DFT results

1. the reaction Zr(cyclo[CCHCHCHCH])* → Zr* + cyclo[CCHCHCHCH]* on Al-terminated D023-ZrAl3(110): harmonic transition-state theory on r2SCAN+rVV10//rev-vdW-DF2 (remark: the same calculation in rev-vdW-DF2 missed its lab check on barriers) log10 of the forward rate constant in s⁻¹ (200 °C) -12.9, log10 of the forward rate constant in s⁻¹ (300 °C) -8.3, log10 of the forward rate constant in s⁻¹ (400 °C) -5.1, log10 of the backward rate constant in s⁻¹ (300 °C, per site at unit coverages) 6.2
2. amorphous indium gallium oxide with an atomic In:Ga ratio of 2:1, O atom (bonded to 2 In and 1 Ga; 1.49 Å from the defect) at interstitial H (charge +1; as a hydroxyl; nearest metals Ga at 2.4 Å, Ga at 2.4 Å, Ga at 2.4 Å, In at 2.8 Å and In at 2.9 Å): r²SCAN (remark: not checked against measurements; a learned potential made the glass; without the cell's charged background, about 0.2 eV higher per unit of positive charge; with the core hole its sign may differ) initial-state O 1s binding-energy shift (relative to its element's mean in the defect-free film) 0.16 eV, initial-state O 1s binding-energy shift (relative to the same atom without the defect) 0.72 eV